DFT results

When orthorhombic Li2Mo7N16NbV4 (space group Amm2) is calculated with r2SCAN, the largest local moment is 0.94 Bohr magnetons, the J_s is 0.00 T, the unsigned degree of spin polarisation at E_F is 0.00 % and the lowest energy among non-FM spin configurations, referenced to FM is -64 meV per magnetic atom. We ran r2SCAN on tetragonal Al4LaRhSi2Y (space group I4mm) and found that its rigidity modulus is 63 GPa and its Young's modulus is 154 GPa. We ran r2SCAN on orthorhombic B8Co2LiTa (space group Amm2) and found that its ΔH_f is -0.30 eV/atom. We ran r2SCAN on tetragonal Co5FeIn2N2 (space group I4/mmm) and found that its rigidity modulus is 101 GPa and its Young's modulus is 260 GPa.